the gas-phase protolysis TiBr4 + CH3CH(CH3)OH → Ti(CH3CH(CH3)O)Br3 + HBr / PW6B95-D3(BJ)//ωB97X-D3(BJ) (remark: the same calculation in ωB97M-V missed its lab check on transition metals' reaction enthalpies) / reaction enthalpy at 298 K -23.2 kJ/mol
amorphous InGaZnO_x (In/Ga/Zn molar ratio 3/1/2), O atom (bonded to 3 In and 1 Zn at 1.98 to 2.17 Å), quenched sample no. 5, free of defects / r2SCAN (remark: such values missed their lab check; a learned potential made the glass) / quadrupole coupling C_Q of ¹⁷O 1.13 MHz / field-gradient asymmetry η 0.62
clean (0001) surface of cobalt, intact adsorbed SiMe3Cl, adsorbed at an areal density of 1.19/nm² / r2SCAN on r2SCAN+rVV10 geometries (remark: at best metastable, as a reacted form is lower) / work function with the adsorbate 3.94 eV
bare Pt(111), ordered monolayer of the thiol C18H38S (R-SH → RS* + ½ H2, R = octadecyl), 4.28 molecules per nm², 2 per cell / BEEF-vdW on rev-vdW-DF2 geometries (remark: this kind of calculation missed its lab check; such changes were mostly too negative) / change in work function on coating -2.09 eV
an O vacancy with added 2 F near the interface of amorphous Al2O3 on bixbyite In2O3(001), 4.7 Å into the bixbyite In2O3 from interface 1 / HSE06 (remark: one site in one model; not checked against measurements) / binding energy (positive if bound) relative to 2 separate atoms of interstitial F 7.2 Å into the bixbyite In2O3 (Fermi level at the VBM of bixbyite In2O3) -1.52 eV / binding energy (positive if bound) relative to 2 separate atoms of interstitial F 7.2 Å into the bixbyite In2O3 (Fermi level at mid-gap of bixbyite In2O3) 3.69 eV / binding energy (positive if bound) relative to 2 separate atoms of interstitial F 7.2 Å into the bixbyite In2O3 (Fermi level at the CBM of bixbyite In2O3) 4.21 eV
the gas-phase reaction Ir(iPr-amd)(C2H4)2 → Ir(iPr-amd)(C2H4) + C2H4, iPr-amd: N,N'-diisopropylacetamidinato / a collision-limit estimate on CCSD(T)//PBE0-D3(BJ) (remark: not checked against measurements) / log10 of an upper bound on the high-pressure rate constant in s⁻¹ (200 °C) -2.6 / log10 of an upper bound on the high-pressure rate constant in s⁻¹ (300 °C) 1.3 / log10 of an upper bound on the high-pressure rate constant in s⁻¹ (400 °C) 3.9
reaction in water in which H2O2, acting with the F⁻ anion, oxidizes the Si–Ge bond of SiH2(GeH3)-GeH3 (a molecular model of SiGe), microsolvated by 3 additional waters, 1 M etchant with its components preassociated, oxidation via a stepwise route / r2SCAN-D4/SMD//B3LYP-D4 (remark: this method missed its lab check) / Gibbs energy of the reactant complex relative to the separated reactants (25 °C) 23.9 kJ/mol / Gibbs energy of the first transition state relative to the separated reactants (Si-O forms and H transfer, 25 °C) 67.7 kJ/mol / Gibbs energy of the intermediate relative to the separated reactants (adduct, 25 °C) 65.7 kJ/mol / Gibbs energy of the second transition state relative to the separated reactants (Ge-O forms, Si-Ge breaks, O-O breaks and H transfer, 25 °C) 70.6 kJ/mol / Gibbs energy of the product complex relative to the separated reactants (25 °C) -390.5 kJ/mol
cubic Au [Fm-3m], interstitial H at the intrinsic stacking fault on (111) / r2SCAN (VASP) / Bader charge of H (on the lowest site in the fault) 0.0 e / shortest H-Au distance (on the lowest site in the fault) 1.890 Å / Bader charge of H (far from the fault) 0.0 e / shortest H-Au distance (far from the fault) 1.895 Å / relaxation volume (far from the fault) 4.8 Å³
m-HfO2, tantalum atom occupying a hafnium lattice site, net spin moment: 1 μB for charge 0, 2 μB for charge -1 / r2SCAN (remark: this method missed its lab check) / transition level above valence band (0/-1) 4.34 eV / transition level below conduction band (0/-1) 0.25 eV
[In(C6H8N3O2)(H2O)3]²⁺(aq), octahedral, singlet, ligand bound by 1 amine N, 1 carboxyl O and 1 ring N, protonated at ring N; ligand, in any protonation state: L-histidinate / B3LYP-D4/C-PCM with no outer waters / O-H bond length of the most positive H 0.974 Å / zero-point energy 593.9 kJ/mol / coordination number of In 6
first intermediate in the aqueous cleavage of the Ge-H bond of Ge(SiH3)(OH)2-H (a cluster model of SiGe) by F⁻, 3 further explicit waters, etchant at 1 mol/L, associative path; at this point: adduct / ωB97M-V/SMD//B3LYP-D4 / Ge-H Wiberg bond order (bond to the leaving group) 0.90 / intrinsic atomic orbital charge on the central Ge 1.03 e / intrinsic atomic orbital charge on the leaving H -0.13 e / Ge-F Wiberg bond order (new bond) 0.27
amorphous Si3N4 with 4.3 NH2 and 4.3 NH per nm², reaction N-H* + WOCl4 → N-WCl4(OH)*, 1.16 nm² cell, gas at 10 Pa / transition-state theory on HSE06-D3(BJ)//r2SCAN+rVV10 (remark: r2SCAN+rVV10 missed its lab check on sticking probabilities; includes a surface proton's move; its edge-sharing tetrahedra may be unusually reactive; one patch of a glass that a learned potential made; other bonds change too; the slab has a lower form) / log10 of the rate constant of the reaction from the adsorbed state in s⁻¹ (250 °C) 0.9
sapphire (Al2O3), tungsten atom occupying an aluminum lattice site, neutral defect with 3 unpaired electrons / HSE06 / on-site force constant of W (softest direction) 34.0 eV/Å² / on-site force constant of W (intermediate direction) 39.7 eV/Å² / on-site force constant of W (stiffest direction) 39.7 eV/Å²
isolated neutral He–Te atom pair, lowest electronic state found, head-on collision, vs. center-of-mass energy / scalar-relativistic PBE0 (remark: not checked against measurements) / distance of closest approach (at 1000 eV) 0.2872 Å / distance of closest approach (at 3000 eV) 0.1641 Å
the gas-phase dissociative ionization e⁻ + NH2OH → H2NO + H⁺ + 2 e⁻, parent molecule: hydroxylamine / CCSD(T)//ωB97X-D3(BJ) / thermochemical threshold energy at 0 K 16.87 eV
reaction cymene* → cyclo[C(C(CH3)2)CHCHC(CH3)CHCH]* + H* on Ru(10-11), cymene: p-cymene / rev-vdW-DF2 (remark: not checked against measurements) / reaction energy (each species adsorbed separately) -0.56 eV
Al-doped antipolar orthorhombic Pbca ZrO2 with 6.25% Al on the cation sites and 1.56% charge-compensating O vacancies on the O sites, εxx = εyy = 0% referred to the polar phase's (111) plane, this phase's own lowest-energy orientation, one SQS realization, Zr30Al2O63 / LDA (remark: not checked against measurements) / energy relative to the polar Pca21 film 7.6 meV per formula unit
a-SiO2 terminated by OH at an areal density of 4.1 nm⁻², band of the Si-O stretch of OH bonded to Si (mixed with the motion of the slab's own bonds; the lower in wavenumber of 2 such; one mode per cell) at the reacting site before the step O-H* + SiCl4 → O-SiCl3* + HCl, 1.5 nm² per periodic cell / rev-vdW-DF2 (remark: such values missed their lab check in r2SCAN+rVV10; one small patch, and a learned potential made the glass; less sure, as it couples to atoms that were held) / harmonic wavenumber 897 cm-1
gas-phase reaction RuCp(allyl)(CO) + NH3 → RuCp(NH2)(CO) + propene / ωB97M(2)//PBE0-D3(BJ) (remark: not checked against measurements; the barrier from the reactants' complex may be much higher) / activation enthalpy at 298 K (one step, from separated reactants) 109.4 kJ/mol
gaseous SnCl2(NSi2H6), name: dichloro(disilylamido)tin / ωB97M-V//ωB97X-D3(BJ) (remark: not checked against measurements) / adiabatic electron affinity 3.93 eV
amorphous InGaZnO4 of low density (5.53 g/cm³), Ga atom (with a share of the trapped electrons; neighbours O at 1.86, 1.87 and 1.89 Å; nearest metal Zn at 2.50 Å; 1.62 Å from the defect) at an O vacancy (charge 0; the missing O was bonded to 2 In, 1 Ga and 1 Zn; nearest metals Zn at 1.5 Å, Ga at 1.6 Å, In at 2.3 Å, In at 2.6 Å and Zn at 3.8 Å) / LAK ΔSCF on r2SCAN geometries (remark: not checked against measurements; a learned potential made the glass) / core-level Ga 2p binding-energy shift (relative to its element's mean in the defect-free film) -0.41 eV
a free-standing (011) film of 6 cation layers cut from polar orthorhombic (Pca21) ZrO2, polar axis c, with 3 H2O taken up on each face and 1 × (H⁺ taken off on the positive face and H⁺ added on the negative face) per 38 Å² cell / PBEsol on r2SCAN+rVV10 geometries (remark: not checked against measurements; rough, as the bare film leaves this phase) / energy change from the bare film (per cell, taking up H2O, negative if favorable) -6.280 eV
gaseous InF3(PMe3), name: trifluoro(trimethylphosphine)indium / binary-encounter-Bethe (BEB) theory on Hartree-Fock orbitals with an ωB97M-V threshold (remark: not checked against measurements) / total electron-impact ionization cross section at 12 eV 0.147 Å² / total electron-impact ionization cross section at 15 eV 0.548 Å² / total electron-impact ionization cross section at 20 eV 3.37 Å² / total electron-impact ionization cross section at 30 eV 8.76 Å² / total electron-impact ionization cross section at 50 eV 14.4 Å² / total electron-impact ionization cross section at 70 eV 16.2 Å²
bare tungsten(110), reaction [C6H4N3]H* + HfCp(NMe2)3 → [C6H4N3]Hf(C5H5)(NMe2)2* + HNMe2 (HfCp(NMe2)3 = (cyclopentadienyl)tris(dimethylamido)hafnium) at a full inhibitor layer of benzotriazole (bound by benzotriazole → C6H5N3*; 2.0 per nm²), in-plane cell area 1.48 nm² / rev-vdW-DF2//r2SCAN+rVV10 (remark: not checked against measurements) / reaction energy (from the separated reactants to the separated products) -0.52 eV